crystal & space group & case & theory & E_vac − E_VBM [eV] \\
\hline
LaYTe3 & Fddd, no. 70 & (100) surface & r2SCAN+rVV10 & 5.05 \\
MgCd2I6 & P-31m & (0001) surface & r2SCAN+rVV10 & 6.66 \\
Cd5O2(OH)6 & R-3m, no. 166 & (0001) surface & r2SCAN+rVV10 & 3.86 \\
α-Ga2O3 & - & (0001) surface & r²SCAN & 7.01 \\